Calculated properties

* PtSiSb in Pbca, (001) surface: r²SCAN E_vac − EF 5.0 eV
* La3Rh2B2N3 (112) in I4/mmm: r²SCAN surface energy σ 1.2 J m⁻²
* WGa15Ge4Sb8Te4 in Cm: r²SCAN+rVV10 ρ 5.69 g/cm³, energy relative to competing phases 129 meV atom⁻¹, cohesive energy Ec 3.29 eV/atom
* chalcopyrite BeSnP2 (211): r²SCAN (remark: may be polar) surface energy σ 1.1 J m⁻²
* LaMg6Ge2 (11-20) in P-3m1: r²SCAN E_vac − EF 3.6 eV
* lithium gallium sulfide (102) in I-42d: r²SCAN+rVV10 surface energy σ 0.7 J m⁻²
* CeCo2Ge2 in I4/mmm: r²SCAN ΔEf -0.5 eV/atom
* LuGaO3 in P63/mmc, (10-10) surface: r²SCAN surface energy σ 1.1 J m⁻²